Compound, Space group, Case, Functional, Remark, Result
O-site vacancy in 1:5 Ga:Zn amorphous oxide (cation atomic ratio), -, -, HSE06 (relaxed in HSE06), a learned potential made the glass; not checked against measurements; the RPA puts such levels lower in energy, "standard deviation among samples of the (+2/0) adiabatic transition level, each charge's most stable site 0.18 eV"
amorphous In-Ga oxide (In:Ga = 1:5), -, "O atom (bonded to 1 In and 2 Ga; 3.19 Å from the defect) at an O vacancy (charge 0; the missing O was bonded to 1 In and 2 Ga; nearest metals Ga at 1.6 Å, Ga at 2.1 Å, In at 2.2 Å, Ga at 3.0 Å and Ga at 3.3 Å)", HSE06 on r2SCAN geometries, such values missed their lab check; a learned potential made the glass, ¹⁷O quadrupolar coupling constant C_Q 4.38 MHz
wurtzite ZnO, P63mc, "Ag on Zn's site next to interstitial H, charge +1, spin 1/2, about Cs symmetry, nucleus: Zn with 4 O at 1.94 to 2.01 Å, 3.03 Å from the atom with the most spin, mean of 2 alike", HSE06, sensitive to the k-mesh, spin density integrated over the atom's Voronoi cell 0.006 electrons; integrated s spin density inside the atomic PAW sphere -0.002 electrons; l = 1 component of the spin population in the atom's PAW sphere -0.001 electrons; d-projected spin magnetization within the atom's PAW sphere 0.007 electrons
gaseous TaCl2(NH2), -, name: amidodichlorotantalum, G0W0@ωB97X-D3(BJ)//ωB97X-D3(BJ), not checked against measurements; a ground state's spin is unsure; spin-contaminated, "BE of occupied level 1 (levels counted from the highest, degeneracies grouped) 7.3 eV; BE of occupied level 2 (levels counted from the highest, degeneracies grouped) 10.8 eV; BE of occupied level 3 (levels counted from the highest, degeneracies grouped) 12.3 eV; BE of occupied level 4 (levels counted from the highest, degeneracies grouped) 13.2 eV; BE of occupied level 5 (levels counted from the highest, degeneracies grouped) 13.8 eV; BE of occupied level 6 (levels counted from the highest, degeneracies grouped) 14.7 eV"
Al, Fm-3m, "Cu-S pair (Cu on Al's site and S off-centre on a vacant Al site), 108-site supercell", PBEsol on rescaled r2SCAN geometries, the same calculation in r2SCAN missed its lab check on indium's pairs in Cu and Ag; may include binding to the vacancy beside S; may not be converged with the k-mesh, maximum binding energy among the configurations examined (attraction positive) 0.088 eV
clean monoclinic HfO₂(001) surface, -, "surface Hf atom (bonded to 5 O, and to O of the adsorbate; 0.9 Å below the adsorbate-free surface's top heavy atom) beside intact adsorbed hexafluoroacetylacetone (enol), coverage 0.95 per nm²", PBEsol ΔSCF on r2SCAN+rVV10 geometries, "its lab check passed, but had no case like this; the surface is metastable, as it has a lower form; at best metastable, as a reacted form is lower; a bond of the surface opens; less sure for a transition metal in a compound", Hf 4f7/2 chemical shift referenced to the substrate's own Hf 4f7/2 line 0.14 eV
dissociation of adsorbed Si₂H₆ into 2 adsorbed SiH₃ on the Si-terminated Mo₃Si(110) surface precovered with 5.9 I per nm², -, 1.35 nm² cell, harmonic transition-state theory on rev-vdW-DF2, "this method missed its lab check on clean surfaces' barriers; the layer rearranges into a higher form than its reference, and a lower one may exist", decadic logarithm of the reactive sticking coefficient at 300 °C in the absence of blocking by the layer -17.2
Zn in place of one Si atom 2.6 Å below the Si/Ti-terminated Ti5Si3(0001) surface, -, -, rev-vdW-DF2, this method missed its lab check on pure metals, "E_sub (Zn replacing Si, solid Zn and Si as references) 1.69 eV; E_seg (vs. equivalent site 5.1 Å deep, negative when this site is preferred) -0.10 eV"